DFT results

P4/nmm WO3(001) contacted by Pm-3m HoHg(100) was studied in r²SCAN+rVV10 with HSE06 band edges (remark: this method failed a lab check: a barrier's change between two metals on one substrate; 4f levels left out), where its electron injection barrier equals -1.03 eV and its hole injection barrier equals 2.70 eV.

Within r²SCAN+rVV10 with HSE06 band edges, Al(111) in contact with Li-terminated LiAlO2(101) is found to have an electron injection barrier of 2.52 eV.